Simulation summary

Within TPSS, TlTe in No. 140 (remark: doubtful) is found to have an average DOS within approximately ±0.4 eV of the Fermi level of 0.240 states/eV per atom. Within r2SCAN meta-GGA, V$_{4}$TiSi$_{3}$ in No. 140 (remark: doubtful: the average over energy may be far from the value at the Fermi level itself, and can even change the other way) is found to have an average DOS within approximately ±0.4 eV of the Fermi level of 0.764 states/eV per atom. Within DFT (PBE), ordered SnSSe$_{0.5}$Te$_{0.5}$ in No. 156 is found to have an average DOS within approximately ±0.4 eV of the Fermi level of 0.516 states/eV per atom. Within SCAN, Hf2ZrNbO8 in Amm2 (+1.5% uniaxial strain along [100]) (remark: doubtful) is found to have an average DOS within approximately ±0.4 eV of the Fermi level of 0.304 states/eV per atom.